When a neutral Y monovacancy (V_Y) in YMg5 (R32, rhombohedral) (supercell size: 24 atoms, chemical potential limit: Mg-rich) is calculated with DFT (PBEsol), the formation energy E_f is 0.85 eV.
We ran optPBE-vdW on a neutral P antisite on the Ga site (P_Ga) (site 1 of 2) in famatinite-type In0.25Ga0.75P (I-42m, tetragonal) (32-atom cell, chemical potentials of the pure elements) and found that its formation energy E_f is 2.60 eV.
When a neutral Sn monovacancy (V_Sn) in SnGeSi4N8 (I-4, tetragonal) (56-atom cell, chemical potentials of the pure elements) is calculated with AM05 (remark: doubtful: it includes the strain energy of another functional's geometry), the formation energy E_f is 7.84 eV.
We ran DFT (PBEsol) on a neutral Ta vacancy in TaNbW2C3 (R3m) (28-atom cell, from the pure elements) and found that its formation energy E_f is 3.13 eV.
We ran hybrid DFT (HSE06) on neutral interstitial As (As_i) in Ca3Ba3As2P4 (P-62m, hexagonal) (36-atom cell, chemical potentials of the pure elements) (remark: doubtful: it includes the strain energy of another functional's geometry) and found that its formation energy E_f is 1.43 eV.
When a neutral Te monovacancy (V_Te) (next to 2 Cd and 2 Hg) in HgCd2MgTe4 (Amm2, orthorhombic) (32-atom cell, chemical potentials of the pure elements) is calculated with PET-OMAD-S (machine-learned potential), the formation energy E_f is 1.76 eV.
When a neutral As antisite on the P site (As_P) in AlIn2PAs2 (I-4m2, tetragonal) (30-atom cell, chemical potentials of the pure elements) is calculated with DFT (r2SCAN), the formation energy E_f is -0.01 eV.
When neutral interstitial Ga (Ga_i) in Ga4InAsSb4 (R3m, rhombohedral) (30-atom cell, chemical potentials of the pure elements) is calculated with PET-OMat-S (machine-learned potential), the formation energy E_f is 1.22 eV.
We ran hybrid DFT (HSE06) on a neutral O monovacancy (V_O) (site 5 of 8) in Ti2NbHfO8 (Pmm2, orthorhombic) (24-atom cell, chemical potentials of the pure elements) (remark: doubtful: it includes the strain energy of another functional's geometry) and found that its formation energy E_f is 5.62 eV.
We ran SevenNet-l3i5 (machine-learned potential) on a neutral W antisite on the Mo site (W_Mo) (next to 8 Mo) in ordered W0.25Mo0.75 (P4/mmm, tetragonal) (supercell size: 32 atoms, chemical potential limit: Mo-rich) and found that its formation energy E_f is 0.10 eV.
We ran vdW-DF-cx on a neutral Zr monovacancy (V_Zr) in TiZr2GeO8 (C2/m, monoclinic) (36-atom cell, chemical potentials of the pure elements) (remark: doubtful: it includes the strain energy of another functional's geometry) and found that its formation energy E_f is 17.07 eV.
We ran hybrid DFT (HSE06) on a neutral Pd monovacancy (V_Pd) (next to 8 Pd and 4 Sc) in Pd6ScLa (P4/mmm, tetragonal) (32-atom cell, chemical potentials of the pure elements) (remark: doubtful: it includes the strain energy of another functional's geometry) and found that its formation energy E_f is 2.07 eV.
When a neutral Ti monovacancy (V_Ti) (next to 6 Se) in Ti2Hf3S2Se8 (P3m1, trigonal) (45-atom cell, chemical potentials of the pure elements) is calculated with DFT (r2SCAN) (remark: doubtful: it includes the strain energy of another functional's geometry), the formation energy E_f is 5.20 eV.
We ran PET-OMat-S (machine-learned potential) on a neutral Te antisite on the Ge site (Te_Ge) (site 2 of 3) in Sn2Ge3SeTe4 (Cm, monoclinic) (30-atom cell, chemical potentials of the pure elements) (remark: doubtful: it includes the strain energy of another functional's geometry) and found that its formation energy E_f is 1.07 eV.
We ran r2SCAN+D3(BJ) on a neutral Cd antisite on the Sn site (Cd_Sn) in WSn3Cd3O12 (R3, rhombohedral) (38-atom cell, chemical potentials of the pure elements) and found that its formation energy E_f is 4.83 eV.
We ran DFT (PBEsol) on a neutral Te antisite on the Tl site (Te_Tl) in TlAsTe2 (R3m, rhombohedral) (28-atom cell, chemical potentials of the pure elements) and found that its formation energy E_f is 0.95 eV.
We ran DFT (PBEsol) on a neutral P interstitial in Ga4Al4P5As3 (Pmm2) (32-atom cell, from the pure elements) (remark: doubtful) and found that its formation energy E_f is 2.84 eV.
We ran DFT (PBEsol) on a neutral Ag monovacancy (V_Ag) in Al4AgCo2 (R-3m, rhombohedral) (28-atom cell, chemical potentials of the pure elements) and found that its formation energy E_f is 0.79 eV.
When a neutral Cu monovacancy (V_Cu) in CuPd2La2 (Immm, orthorhombic) (40-atom cell, chemical potentials of the pure elements) is calculated with MACE-MPA-0 (machine-learned potential), the formation energy E_f is 0.99 eV.
When a neutral S monovacancy (V_S) (next to 1 Co and 3 Ni) in Ni4CoFeS8 (I-4m2, tetragonal) (28-atom cell, chemical potentials of the pure elements) is calculated with DFT (PBEsol), the formation energy E_f is 2.43 eV.
When a neutral Hg antisite on the Te site (Hg_Te) (site 3 of 5) in ordered Hg0.4Zn0.6Te (Cm, monoclinic) (30-atom cell, chemical potentials of the pure elements) is calculated with DFT-LDA (remark: doubtful: it includes the strain energy of another functional's geometry), the formation energy E_f is 2.63 eV.
When a neutral Te antisite on the Se site (Te_Se) in Cd3Se2Te (I-4m2, tetragonal) (30-atom cell, chemical potentials of the pure elements) is calculated with MACE-MPA-0 (machine-learned potential), the formation energy E_f is 0.32 eV.
When a neutral Al monovacancy (V_Al) in AlTi2LaO6 (Pmc21, orthorhombic) (40-atom cell, chemical potentials of the pure elements) is calculated with DFT-LDA (remark: doubtful: it includes the strain energy of another functional's geometry), the formation energy E_f is -0.30 eV.
We ran DFT (r2SCAN) on a neutral Ge monovacancy (V_Ge) (site 1 of 2) in a sheet of ordered Sn0.5Ge0.5Se (32-atom cell, chemical potentials of the pure elements) (remark: doubtful: it includes the strain energy of another functional's geometry) and found that its formation energy E_f is 0.78 eV.
When a neutral Pd vacancy (site 2 of 3) in Y2Pd4Ga3Ge (P-4m2) (30-atom cell, from the pure elements) is calculated with hybrid DFT (HSE06) (remark: doubtful: it includes the strain energy of another functional's geometry), the formation energy E_f is 1.93 eV.
When a neutral Ir monovacancy (V_Ir) in Pt4IrSc5 (P4/mmm, tetragonal) (40-atom cell, chemical potentials of the pure elements) is calculated with r2SCAN+D3(BJ), the formation energy E_f is 2.14 eV.
We ran DFT (r2SCAN) on a neutral Ir monovacancy (V_Ir) in CoIrFe4Si2 (P-4m2, tetragonal) (32-atom cell, chemical potentials of the pure elements) and found that its formation energy E_f is 2.07 eV.
We ran hybrid DFT (HSE06) on a neutral interstitial B atom (B_i) in Al5CuHf (P4/mmm, tetragonal) (28-atom cell, chemical potentials of the pure elements) (remark: doubtful: it includes the strain energy of another functional's geometry) and found that its formation energy E_f is 1.23 eV.
We ran PET-OMat-S (machine-learned potential) on a neutral Sn monovacancy (V_Sn) in SnSr2Sb2 (P4/mbm, tetragonal) (30-atom cell, chemical potentials of the pure elements) and found that its formation energy E_f is 0.17 eV.
When a neutral Co monovacancy (V_Co) in Pt2CoCr (P4/mmm, tetragonal) (32-atom cell, chemical potentials of the pure elements) is calculated with DFT (r2SCAN) (remark: doubtful: the cell may not be fully relaxed), the formation energy E_f is 0.72 eV.
When a neutral Te monovacancy (V_Te) (site 2 of 6) in ordered Cd0.5Hg0.5Te (P3m1, trigonal) (36-atom cell, chemical potentials of the pure elements) is calculated with r2SCAN+D4, the formation energy E_f is 3.10 eV.
We ran DFT (r2SCAN) on a neutral Si monovacancy (V_Si) in HgCu2SiSe2Te2 (Fmm2, orthorhombic) (32-atom cell, chemical potentials of the pure elements) and found that its formation energy E_f is 1.90 eV.